Computed values

| crystal | space group | case | functional | remark | result |
|---|---|---|---|---|---|
| KTaO3 (potassium tantalum oxide) | C2/m | neutral oxygen vacancy (site 2 of 3), calculated in a cell of 30 atoms | r²SCAN+rVV10 | doubtful: differences from other cells or methods may come from unequal k-meshes, smearings or other settings | maximum site-projected spin moment 0.429 μB |
| Ti5CN4 | I4/mmm | (001) facet, 10.6-Å-thick slab | rMS-RPBEl | - | DOS within ~0.2 eV of E_F 0.502 states/eV per atom |
| CuNiZr4 | P4/mcc | - | EAM (force field) | without LO-TO splitting | highest phonon wavenumber at q = 0 (without LO–TO splitting) 262 cm^-1 |
| Al5Ni2Ti | I4/mmm | neutral carbon in an interstitial position, calculated in a cell of 32 atoms | v2-sregTM | - | DOS within ~0.4 eV of E_F 0.320 states/eV per atom |
| GaIr2Ca3 | R-3c | neutral interstitial iridium, calculated in a cell of 24 atoms | DFT-PBEsol | - | DOS within ~0.4 eV of E_F 0.494 states/eV per atom |
| InPtMg | I4mm | (100) facet, 12.1-Å-thick slab | DFT-r2SCAN | - | mean NN distance 2.729 Å; distance between the top and bottom atomic planes of the slab 10.76 Å; separation of the closest pair of atoms 2.657 Å |
| Sr2Cu3InGe4 | P-4m2 | Hg substituting for In, 1 in 4 | HISS | - | DOS within ~0.4 eV of E_F 0.265 states/eV per atom |
| Ag2LaMg | P63/mmc | (10-10) facet, 12.5-Å-thick slab | PET-OMAD-S (machine-learned potential) | - | surface formation energy 1.05 J m-2 |
| MoIr2Al | P4/mmm | (110) surface, 8.0 Å film | DFT-r2SCAN | - | mean NN distance 2.547 Å; distance between the top and bottom atomic planes of the slab 6.476 Å; separation of the closest pair of atoms 2.466 Å |
| WNbTa2S8 | Pmm2 | - | rVV10 | - | DOS within ~0.4 eV of E_F 0.569 states/eV per atom |
| Sc2Se3 (scandium sesquiselenide) | R-3m | - | DFT (LDA) | - | m_e* 0.62 mₑ |
| AlPtHfLi | F-43m | neutral platinum vacancy, calculated in a cell of 32 atoms | DFT-HSE06 | - | calculated largest eigenvalue gap in the neighborhood of the Fermi level 1.008 eV; calculated HOMO-LUMO energy gap ΔE_HL 1.008 eV |
| rhombohedral AlBiO3 | - | yttrium substitutional on bismuth, doped with 12.5% yttrium | DFT-r2SCAN | - | calculated largest eigenvalue gap in the neighborhood of the Fermi level 3.619 eV; calculated HOMO-LUMO energy gap ΔE_HL 3.619 eV |
| Sr4Mg3Zn2 | C2/m | (110) surface, 12.8 Å film | DFT-r2SCAN | - | mean NN distance 3.051 Å; distance between the top and bottom atomic planes of the slab 12.35 Å; separation of the closest pair of atoms 2.752 Å |
| Mo12PtGe3 | Pmmm | neutral Ge vacancy (site 2 of 2), 32-atom cell, from the pure elements | PET-OMat-S (machine-learned potential) | - | formation enthalpy 3.29 eV |
| ZnAg3La4 | P4/mmm | indium substitutional on zinc, 1/4 substitution | mBEEF | - | DOS within ~0.4 eV of E_F 0.896 states/eV per atom |
| GaRh2BaAs | I4mm | (100) facet, 6.3-Å-thick slab | DFT (LDA) | - | work function Φ 3.52 eV |
| Mn2CoO6 | P-31m | sheet, 2 layers | rVV10 | - | magnetic moment 0.73 μB per atom |
| InGaAl4As6 | Cm | - | DFT-r2SCAN | - | m_e* 0.11 mₑ |
| VZr2N2 | C2/m | (110) facet, 4.1-Å-thick slab | DFT-PBEsol | - | work function Φ 3.05 eV |
| Pd2Ge | P31m | tin substitutional on palladium (11-fold site), 1/18 substitution | r²SCAN+SOC | doubtful: it includes the strain energy of another functional's geometry | energy of substitution 1.72 eV |
| Ti3In3Al2 | - | (10-10) film, about 13 Å thick (on the ordered crystal's own axes), with Sn for the outermost Al | DFT-HSE06 | - | DOS within ~0.2 eV of E_F 0.419 states/eV per atom |
| MgCsP | P4/nmm | - | TPSS | - | harmonic mean of the directional hole effective masses 0.879 mₑ |
| NiYMg2 | - | slab model of the (001) surface, around 12 Å in thickness, indices relative to the ordered structure's axes, outermost Mg exchanged for Cd | DFT-r2SCAN | - | work function Φ 3.77 eV |